With rev-vdW-DF2, we obtain for Ti(CH3CH(CH2)O)(CH3CH(CH3)O)3 adsorbed on Si/Ti-terminated C54-TiSi2(131) (axes a < b < c) a nearest-neighbour O_ads–Ti_surf distance of 1.98 Å, a longest C-C bond length in the adsorbate of 1.53 Å, a r_max(Ti–O), adsorbate-internal bonds of 2.03 Å and a r_max(C–O), adsorbate-internal bonds of 1.46 Å.
Calculations on CO adsorbed on bare tetragonal SrTiO3(001), TiO2-ended (coverage 0.83 per nm², intact) with r2SCAN+rVV10 (remark: the gap nearly closes, so it's sensitive to the cell and method; the real surface's reconstruction is left out; a bond of the surface opens) yield a shortest interfacial O-Ti bond, adsorbate O to substrate Ti of 2.04 Å, a shortest interfacial C-O bond, adsorbate C to substrate O of 1.25 Å and a largest change in C–O bond distance upon adsorption of 0.152 Å.